First-principles data

We ran WC on L10 NiCo (started as P4/mmm) and found that its DOS near E_F (about ±0.2 eV) is 1.082 states/eV per atom, its average Fermi velocity is 3.282 10⁵ m/s, its spin polarisation in the vicinity of the Fermi level is -71.80 % and its largest on-site spin moment is 1.692 μB. Experiment gives NiCo (Fm-3m) an ordered moment of 1.8 μB (for Co, neutron diffraction).
When perovskite MnTlF3 is calculated with DFT-LDA, the calculated band gap E_g is 1.60 eV.
When ordered Ta1.5Nb0.5WCu (Pmm2) is calculated with r2SCAN meta-GGA, the formation enthalpy is 0.05 eV per atom.
We ran GGA-PBEsol on Pd5MnCd4 (P4/mmm) (remark: not the ground state) and found that its DOS near E_F (about ±0.2 eV) is 0.309 states/eV per atom, its spin polarisation in the vicinity of the Fermi level is -11.67 % and its largest on-site spin moment is 3.873 μB.
We ran GGA-PBEsol on PtPd (Cmmm) (remark: doubtful: the cells may differ in a second way, such as a distortion that only some of them made, so their differences needn't come from the stated change) and found that its DOS near E_F (about ±0.2 eV) is 1.275 states/eV per atom.
When ordered In0.25Al0.75As0.25Sb0.75 (Pmm2) is calculated with GGA-PBEsol, the incompressibility is 54 GPa.
When Al7Ta6 (R-3m) (-2% uniaxial strain along [11-20]) is calculated with EAM (force field), the average volume per atom is 17.4 Å3/atom.
When CoKCs2C6N6 (Fm-3m) is calculated with rSCAN (remark: doubtful), the hole effective mass (harmonic mean over directions) is 6.701 m₀.
When ZrTi2C (P6_3/mmc) is calculated with r2SCAN meta-GGA, the incompressibility is 127 GPa.
When Ti2FeTe4 (C2/m) is calculated with N12, the average volume per atom is 20.4 Å3/atom.
We ran r²SCAN-L on Al2Nb3 (P4/mbm) and found that its formation enthalpy is -0.33 eV per atom.
We ran r2SCAN meta-GGA on VZr4C3N2 (R-3m) and found that its DOS near E_F (about ±0.2 eV) is 0.243 states/eV per atom.
When Al4CuCoNb2 (R-3m) is calculated with SevenNet-0 (machine-learned potential) (remark: without LO-TO splitting), the highest optical phonon frequency at Γ is 374 1/cm.
When PtMn3 (P-4m2) (+3% biaxial strain in the (100) plane) is calculated with GGA-PBEsol, the DOS near E_F (about ±0.4 eV) is 1.008 states/eV per atom, the largest on-site spin moment is 2.879 μB, the E(ε) − E(0) is 8.954 meV atom⁻¹ and the ⟨σ_∥⟩ (tension positive) is 3.812 GPa. Experimentally, unstrained PtMn3 (Cu3Au type, Pm-3m) has an ordered moment of 3 μB (for Mn, 77 K, atomically ordered).
We ran r²SCAN+D3(BJ) on SnTi2ZrS8 (P2) and found that its calculated density is 3.687 g/cm3, its mean nearest-neighbour (NN) spacing is 2.455 Å, its lattice constant a is 5.803 Å, its unit-cell parameter b is 7.127 Å, its cell parameter along the c axis is 6.122 Å and its conventional unit cell angle β is 90.36 degrees.
When PbSnS2 (Amm2) (+1% biaxial strain in the (001) plane, other dimensions held) is calculated with HSE06 hybrid DFT (remark: doubtful), the hole effective mass (harmonic mean over directions) is 0.224 m₀.
We ran GGA-PBEsol on BiCu3Te4 (P-43m) and found that its DOS near E_F (about ±0.2 eV) is 0.589 states/eV per atom.
We ran r2SCAN meta-GGA on InGa5AsBi5 (P3m1) and found that its DOS near E_F (about ±0.4 eV) is 0.073 states/eV per atom.
When VZr2HfN4 (C2) (no spin) is calculated with HISS, the DOS near E_F (about ±0.4 eV) is 0.221 states/eV per atom and the total energy referenced to the ferromagnetically initialised calculation is 1704 meV per V atom.
When SrAsH (R3m) is calculated with HSE06 hybrid DFT, the absorption edge at α = 10 μm⁻¹ is 2.576 eV, the reflectance (589 nm) is 22.45 %, the optical constant n at 589 nm is 2.801, the absorption index k at 589 nm is 0.000, the optical constant n at 193 nm is 2.315 and the absorption index k at 193 nm is 1.456.
When Sn4ZrS7Se3 (P3m1) is calculated with SOGGA, the hole effective mass (harmonic mean over directions) is 0.314 m₀.
When Ag2Zn2AlGaSe6 (P1) is calculated with HSE06 hybrid DFT, the elastic-constant Debye temperature T_D is 238.9 K.
When CsPbCO3H (P-6m2) (at 1.5 GPa) is calculated with PET-OMat-S (machine-learned potential), the average volume per atom is 17.8 Å3/atom.
We ran r2SCAN meta-GGA on a 2D sheet of Ge2Bi2Se5 (+0.5% biaxial strain in its plane) and found that its hole effective mass (harmonic mean over directions) is 1.034 m₀, its E(ε) − E(0) is 0.291 meV atom⁻¹ and its mean in-plane 2D stress (positive = tensile) is 0.769 N/m.
When CsCl-type SrS is calculated with GGA-PBEsol, the electron band mass is 0.33 m₀.
We ran DFT-LDA on SnHgK2Se4 (I-42m) (remark: doubtful) and found that its electron band mass is 0.34 m₀.
We ran DFT-LDA on SnSSe (P6_3mc) (+3% biaxial strain in the (0001) plane) (remark: without LO-TO splitting) and found that its highest optical phonon frequency at Γ is 299 1/cm.
When GaRu2V (P4/mmm) is calculated with TPSS (remark: doubtful: it includes the strain energy of another functional's geometry), the relative energy vs. Fm-3m ordering is 49.95 meV atom⁻¹.
We ran PET-OMAD-S (machine-learned potential) on Al2Tl4MgCa2 (P-1) and found that its average volume per atom is 24.6 Å3/atom.
When ordered Ba0.5Ca0.5AgAs (P-3m1) (+1.5% uniaxial strain along [11-20]) is calculated with PET-OMat-S (machine-learned potential), the average volume per atom is 25.6 Å3/atom.
When Al2ZnCu3 (P4/mmm) is calculated with TM (remark: doubtful: it includes the strain energy of another functional's geometry), the E − E(Immm) is 5.92 meV atom⁻¹.
When antifluorite Mg2Ge (Fm-3m) is calculated with HSE06@PBE, the calculated lowest direct band-gap energy E_dir is 1.710 eV. Experimentally, Mg2Ge (Fm-3m) has a smallest direct gap of 1.6 eV (fluorite, Γ15 to Γ1 transition, from optical spectra).